Simulation summary

| Compound | Space group | System | Method | Remark | Result |
|---|---|---|---|---|---|
| IrIn3 | Pnma | (010) facet, d_slab = 8.3 Å | HSE06 hybrid DFT | doubtful | D(E) averaged from about 0.2 eV below to about 0.2 eV above EF 0.372 states/eV per atom |
| Ba2MgBi2 | Cmc21 | Sn substituting for Bi (8-fold site), 1 in 12 | r2SCAN+SOC | - | computed widest DOS gap near the Fermi level EF 0.370 eV; computed HOMO-LUMO energy gap ΔEHL 0.000 eV |
| YScGe2 | Pmc2_1 | (010) facet, d_slab = 11.1 Å | HSE12 | - | computed band gap 0.00 eV |
| Zr3Fe | P4/mmm | - | HSE12 | - | D(E) averaged from about 0.4 eV below to about 0.4 eV above EF 0.737 states/eV per atom; spin polarisation near the Fermi level -4.36 %; max. atomic spin moment ms 2.433 μB |
| CeCuAl | P-62m | (10-10) surface, 5.9 Å film | DFT (PBEsol) | - | surface energy σ 1.47 J m-2 |
| InGa3AlP4Sb | Pm | - | MS0 | doubtful: the gap is so narrow that the bands may be inverted | hole effective mass mh* harmonically averaged over directions 0.187 mₑ |
| VTaO4 | P2/c | neutral vanadium on the tantalum site, 24 atoms/cell | optB88-vdW | - | computed widest DOS gap near the Fermi level EF 1.518 eV; computed HOMO-LUMO energy gap ΔEHL 0.000 eV |
| Sr8AuAs5 | I-4 | - | r2SCAN0 | - | computed widest DOS gap near the Fermi level EF 2.333 eV; computed HOMO-LUMO energy gap ΔEHL 2.333 eV |
| PbZrO3 | P21/c | neutral O interstitial, 40-atom cell, from the pure elements | MS-B86bl | doubtful: it includes the strain energy of another functional's geometry | ΔEf 1.22 eV |
| Ba4Ti3O10 | Fmm2 | substitutional selenium impurity at the oxygen site (site 3 of 4), substitution level 1/20 | r2SCAN meta-GGA | - | a-axis length 5.939 Å; lattice parameter b 28.77 Å; lattice constant c 5.987 Å; mean nearest-neighbor distance dNN of the dopant site 2.401 Å; volumetric strain based on volume per atom 7.441 % |
| TaNiB | Cmcm | (001) facet, d_slab = 7.6 Å | r2SCAN meta-GGA | - | surface energy σ 3.27 J m-2 |
| Hf6Ir5Rh | P-1 | neutral hafnium self-interstitial, 24 atoms/cell | HSEsol | - | D(E) averaged from about 0.4 eV below to about 0.4 eV above EF 0.392 states/eV per atom |